formula, case, theory, remark, d(Ga–N) at the TS (bond formed) [Å], d(Cl–H) at the TS (bond formed) [Å], TS bond length of the N–H bond that is cleaved [Å], TS bond length of the Ga–Cl bond that is cleaved [Å], lower bound on the TS imaginary frequency [cm-1]
otherwise clean AlN(10-10) surface, "reaction GaCl3(g) + NH2* → NH(GaCl2)* + HCl(g) (exchange with a surface group; the two bonds swap partners) at a surface Al atom, H on an adjacent N, 1.23 nm² surface cell", r2SCAN+rVV10, the reference surface relaxed to a lower form; the saddle covers only part of the step; the surface rearranged as it relaxed, 2.05, 1.43, 1.50, 3.21, 254